DFT results

When a surface Pt atom (bonded to 9 Pt, and to W of the adsorbate; 0.1 Å above the adsorbate-free surface's top heavy atom; Pt-Pt 2.71 to 2.93 Å, Pt-adsorbate W 2.65 Å; one of 2 alike) beside the adsorbed product of the step W(CO)5* → W(CO)4* + CO* (earlier: W(CO)6 dissociates at its bond to CO) on bare Pt(111) (coverage 0.94 per nm²) is calculated with r²SCAN ΔSCF on r²SCAN+rVV10 geometries (remark: its lab check passed, but had no case like this; the program warned about the relaxation's electronic state; the product may have lower forms), the Pt 4f7/2 core-level binding energy relative to EF (calibrated against one experimental peak) is 71.33 eV, the Pt 4f7/2 core-level shift with respect to the substrate line is 0.27 eV, the Pt 4f7/2 BE shift from the substrate line (initial-state part only) is 0.01 eV and the screening component of the substrate-referenced platinum 4f7/2 binding-energy shift is 0.26 eV.